Simulation summary

Cd3ZnS4 (Cm)
functional: DFT (PBEsol)
electron band mass: 0.12 m₀

Tl3AsSe3 (R3m), (11-20) surface, 14.7 Å film
functional: DFT (r2SCAN)
mean NN distance: 2.694 Å
slab thickness between the outermost nuclei: 14.06 Å
min. internuclear distance: 2.369 Å

wurtzite gallium arsenide (P63mc, No. 186), nickel incorporated on the gallium sublattice, 1-in-18 replacement
functional: PBEsol+SOC
largest magnitude of the atomic orbital moment μ_L: 0.037 μ_B

FeC6Sn2N6 (P-3, No. 147), two-dimensional structure, 2-layer slab
functional: HSE06+D3
remark: doubtful: the cell isn't fully relaxed
calculated direct band gap: 5.027 eV

CrRu5 (010) surface (Cm, No. 8), slab thickness = 4.0 Å
functional: hybrid DFT (HSE06)
D(E) averaged from about 0.2 eV below to about 0.2 eV above E_F: 0.735 states/eV per atom

Rh2CuGe (Fm-3m, No. 225), neutral copper antisite on the germanium site, 32-atom cell, chemical potentials of the pure elements
functional: DFT (r2SCAN)
remark: doubtful
energy of formation: 1.6 eV

ordered AgAl0.5Ga0.5Se2 (Pc, No. 7)
functional: DFT (r2SCAN)
electron band mass: 0.14 m₀

GeP (R3m), sheet, 2 layers
functional: rVV10
remark: doubtful
IP: 5.3 eV

PtSSe (P-3m1, No. 164), two-dimensional structure, 4-layer slab
functional: rev-vdW-DF2
electron affinity (EA): 5.5 eV

molybdenum dioxide (MoO2), (111) surface slab, thickness of about 8 Å, with substitution of the outermost O by Se
functional: PBEsol+DMFT
max. long-lived d moment (PM state): 1.829 μ_B
largest instantaneous d-shell magnetic moment: 2.160 μ_B

Y3RhGa3Si2 (P-62m)
functional: PET-OMat-S (machine-learned potential)
lowest ω_opt(Γ) (< 0 if imaginary): 118.1 cm-1

Hf6PtSn (Pm-3, No. 200), neutral tin antisite on the platinum site, 32-atom cell, chemical potentials of the pure elements
functional: MACE-MPA-0 (machine-learned potential)
energy of formation: 0.9 eV

MgFeIr2 (Fm-3m, No. 225), neutral iridium antisite on the magnesium site, supercell size: 32 atoms
functional: MS-PBEl
D(E) averaged from about 0.4 eV below to about 0.4 eV above E_F: 0.529 states/eV per atom
electron spin polarization in an energy window around E_F: 25.67 %
total magnetization of the cell: 34.52 μ_B
maximum local spin moment: 3.375 μ_B

HfGaS (P4/nmm)
functional: optB88-vdW
D(E) averaged from about 0.4 eV below to about 0.4 eV above E_F: 0.373 states/eV per atom

Ta2GaC MAX phase (P63/mmc, No. 194), sodium incorporated on the tantalum sublattice, 1-in-16 replacement
functional: hybrid DFT (HSE06)
ΔE_sub: 2.8 eV

Pd2In (Pnma, No. 62)
functional: DFT (PBEsol)
D(E) averaged from about 0.4 eV below to about 0.4 eV above E_F: 0.390 states/eV per atom

La2SnSe5 (100) surface (Pbam, No. 55), slab thickness = 12.1 Å
functional: MACE-MPA-0 (machine-learned potential)
surface energy γ: 0.3 J m⁻²

Ti2IrSi2 (010) surface (C2/m, No. 12), slab thickness = 5.8 Å
functional: r2SCAN+SOC
D(E) averaged from about 0.2 eV below to about 0.2 eV above E_F: 0.959 states/eV per atom

BiAs3 (R-3m, No. 166), neutral vacancy on the arsenic sublattice, As-rich environment, 32 atoms per supercell
functional: DFT (r2SCAN)
remark: doubtful: it relaxed to a cell whose proportions differ from the given one's by over 8%
energy of formation: 1.1 eV

Ti4Ru5Ga (P4/mmm, No. 123), lead incorporated on the gallium sublattice, 1-in-4 replacement
functional: PET-MAD-S 1.6 (machine-learned potential)
ΔE_sub: 2.3 eV

AgCu3 (11-20) surface (R-3m, No. 166), slab thickness = 6.6 Å
functional: DFT (r2SCAN)
remark: doubtful
D(E) averaged from about 0.2 eV below to about 0.2 eV above E_F: 0.251 states/eV per atom

Ti3V, (110) film, about 11 Å thick, with Hf for the outermost Ti
functional: PBEsol+DMFT
calculated bandgap: 0.0 eV

Ru2AgCu3 (110) surface (Amm2, No. 38), slab thickness = 4.4 Å
functional: MS1
calculated bandgap: 0.0 eV

Sc5Ge3 (P63/mcm, No. 193)
functional: hybrid DFT (HSE06)
D(E) averaged from about 0.4 eV below to about 0.4 eV above E_F: 0.424 states/eV per atom